{"formula": "the gas-phase reaction RhCp(chd) → Rh(chd) + Cp", "case": "chd: 1,3-cyclohexadiene", "xc": "ωB97M(2)//PBE0-D3(BJ)", "remark": "not checked against measurements; far from the other functionals; a structure keeps a stray imaginary mode", "bond dissociation enthalpy (BDE) at 298 K [kJ/mol]": 490.4}
{"formula": "Si(100)-(2×1), with one Br on each dimer atom", "case": "etch step (*Si)2(*SiBr)SiBr + H(g) → Si-H-Si, with the radical bridging the two atoms whose bond has parted (H• breaking the Si-Si back bond), 1.18 nm² cell", "xc": "RPBE//r²SCAN+rVV10", "remark": "r2SCAN+rVV10 missed its lab check on barriers; semilocal DFT tends to lower or remove radicals' barriers; the saddle covers only a later part of the step", "reaction barrier with respect to the path's starting point [eV]": 0.15, "transition state energy with respect to the separated reactants [eV]": -0.37}
{"formula": "gaseous Si(nPr)Cl3⁻", "case": "doublet, anion of: trichloro(propyl)silane", "xc": "ωB97X-D3(BJ)", "centre-to-ligand Si–C distance [Å]": 1.890, "min. Si-Cl distance (centre to ligand) [Å]": 2.122, "longest center-to-ligand Si–Cl distance [Å]": 2.285, "θ_min(C–Si–Cl) [degrees]": 96, "maximum C-Si-Cl angle [degrees]": 104, "smallest Cl–Si–Cl valence angle [degrees]": 98}
{"formula": "gas-phase ion-pair formation e⁻ + CoMe(CO)2 → CoMe(CO)⁻ + CO⁺ + e⁻", "xc": "CCSD(T)//ωB97X-D3(BJ)", "remark": "not checked against measurements", "Eth (thermochemical, 0 K) [eV]": 13.50}
{"formula": "a-InGaZnO (In:Ga:Zn = 4:2:3)", "case": "O atom (bonded to 1 In and 3 Zn at 1.91 to 2.13 Å), sample 1, generated by quenching, no defect introduced", "xc": "HSE06 on r²SCAN geometries", "remark": "such values missed their lab check; a learned potential made the glass", "oxygen-17 quadrupolar coupling C_Q [MHz]": -2.32}
{"formula": "adsorbed C2H4 on Ru(0001) with preadsorbed CH at 9.8 per nm²", "case": "slab cell with a surface area of 1.02 nm²", "xc": "RPBE//rev-vdW-DF2", "remark": "the same calculation in rev-vdW-DF2 missed its lab check on clean surfaces", "E_ads (negative if bound) [eV]": 0.01, "ΔE_ads relative to the clean surface (positive = weaker adsorption) [eV]": 0.54}
{"formula": "Si-doped m-ZrO2 (space group P21/c), 6.25 cat.% Si, with uncompensated O vacancies at 3.12% of O sites", "case": "cell and ions relaxed to zero stress, single Zr30Si2O62 SQS cell", "xc": "HSE06", "remark": "not checked against measurements", "calculated bandgap energy (counting any defect levels) [eV]": 1.84}
{"formula": "gas-phase dissociative electron attachment e⁻ + SnCpCl3 → SnCpCl2 + Cl⁻", "xc": "B2GP-PLYP-D3(BJ)//ωB97X-D3(BJ)", "remark": "not checked against measurements", "Eth (thermochemical, 0 K) [eV]": 0.08}
{"formula": "zinc-blende indium phosphide", "sg": "F-43m, #216", "case": "Hf-on-In substitution, q = +1, n_def = 1 × 10²⁰ cm⁻³, no scattering by free carriers", "xc": "PBEsol (partly with r²SCAN force constants) + T-matrix and Boltzmann transport", "remark": "the same calculation in r2SCAN missed its lab check on dopants that give free carriers; the defect's scattering is probably a little low", "300 K lattice thermal conductivity with phonon MFPs boundary-limited to 20 nm [W m⁻¹ K⁻¹]": 3.73, "300 K lattice thermal conductivity with phonon MFPs boundary-limited to 100 nm [W m⁻¹ K⁻¹]": 8.01, "300 K lattice thermal conductivity with phonon MFPs boundary-limited to 1000 nm [W m⁻¹ K⁻¹]": 14.9}
{"formula": "gaseous Hdmae", "case": "name: 2-dimethylaminoethanol", "xc": "ωB97X-D3(BJ)", "R_O–H [Å]": 0.971}
{"formula": "SiO2(101) surface (α-cristobalite) bearing 4.9 OH/nm² as single silanols", "case": "reaction O-Zr(NEtMe)3* + NH3 → O-Zr(NH2)(NEtMe)2* + HNEtMe (co-reactant's ligand exchange; following O-H* + Zr(NEtMe)4 → O-Zr(NEtMe)3* + HNEtMe; the grafted Zr is bonded to one O and one OH of the surface), in-plane supercell area 1.63 nm²", "xc": "r²SCAN+rVV10", "remark": "not checked against measurements", "precursor-state adsorption energy before reaction (negative = bound) [eV]": -0.81, "energy change on going from the separated reactants to the separated products [eV]": 0.61, "energy change from the separated reactants to the separated products, at the energetically preferred site found [eV]": -0.04, "energy of reaction from isolated reactants to adsorbed products, before any product desorbs [eV]": -0.30, "energy of desorption of the gaseous product [eV]": 0.90}
{"formula": "amorphous In-Ga-O with In:Ga = 1:5", "case": "Ga atom (bonded to 4 O; 3.54 Å from the defect) at an O vacancy holding two H (charge +2; as one H on metal and a hydroxyl; the missing O was bonded to 3 Ga; nearest metals Ga at 2.0 Å, Ga at 2.2 Å, Ga at 2.6 Å, Ga at 3.2 Å and Ga at 3.4 Å)", "xc": "LAK on r²SCAN geometries", "remark": "such values missed their lab check; a learned potential made the glass", "quadrupole interaction constant C_Q of the ⁷¹Ga nucleus [MHz]": 14.1}